Computed values

Bi2Ni3S2 (space group #166) was studied in r2SCAN+rVV10, where its density equals 8.84 g/cm³, its energy above competing phases equals 56 meV/atom, its cohesive energy equals 3.99 eV/atom and its states at Fermi level equals 0.41 per eV per atom. Experiment gives Bi2Ni3S2 (parkerite, Pmc21) a density of 8.4 g/cm³.
Within r2SCAN+rVV10, Li2CaSiSe4 (space group I-42m) is found to have a magnetic moment of 0.00 μB per atom.
BeMnB (space group #62) was studied in r2SCAN, where its magnetic moment equals 0.00 μB per atom.
Within r2SCAN+rVV10, Mn2NaRbP2 (space group #99) is found to have a magnetic moment of 0.00 μB per atom.